{"compound": "Be2HgZn3Te6", "space_group": "Cm", "system": "neutral Te vacancy (site 1 of 6), 36-atom cell, from the pure elements", "method": "PBEsol", "ΔE_f [eV]": 3.18}
{"compound": "La8SnBi3Te4", "space_group": "No. 166", "system": "point defect V_Te^× (site 2 of 2), 32-atom supercell", "method": "TM", "density of states N(E) averaged over approximately E_F ± 0.4 eV [states/eV per atom]": 0.507}
{"compound": "Ti3FeAl3Si2", "space_group": "No. 157", "system": "point defect Fe_Ti^×, 27-atom supercell, referenced to the pure elements", "method": "PBEsol", "ΔE_f [eV]": 1.71}
{"compound": "CdZnGe2O6", "space_group": "C2/c", "system": "(001) surface, 5.3 Å film", "method": "HSE06", "electron affinity [eV]": 5.44}
{"compound": "TiWMo2Si8", "space_group": "No. 123", "system": "point defect V_W^×, 48-atom supercell, referenced to the pure elements", "method": "HSE06", "remark": "doubtful: it includes the strain energy of another functional's geometry", "ΔE_f [eV]": 4.34}
{"compound": "Mg3S2Te", "space_group": "No. 8", "method": "PET-MAD-S 1.6 (machine-learned potential)", "formation energy from the elements [eV atom⁻¹]": -1.43}
{"compound": "zinc-blende ZnS", "space_group": "F-43m", "system": "Be substituting for Zn, 1 in 16", "method": "r2SCAN", "substitution energy E_sub [eV]": -0.32}
{"compound": "Cd2SSe", "space_group": "No. 25", "system": "point defect Bi_S (site 2 of 2), site fraction 1/6", "method": "HSE06", "theoretical HOMO-LUMO gap [eV]": 0.000, "total spin moment m_s of the cell [μB]": 1, "largest atomic spin magnetic moment [μB]": 0.308}
{"compound": "Ti2PtAl3", "space_group": "No. 194", "system": "(10-10) surface plane, slab thickness = 13.4 Å", "method": "EAM (force field)", "E_surf [J m⁻²]": 1.05}
{"compound": "TaMo10", "space_group": "No. 12", "method": "r2SCAN", "density of states N(E) averaged over approximately E_F ± 0.4 eV [states/eV per atom]": 0.547}
{"compound": "SrSn2As2", "space_group": "No. 166", "system": "(11-20) surface plane, slab thickness = 8.4 Å", "method": "r2SCAN", "theoretical VBM–CBM gap [eV]": 0.41}
{"compound": "Cu3ZnAl2", "space_group": "Imma", "system": "(001) surface, 6.3 Å film", "method": "HSE06", "work function [eV]": 4.69}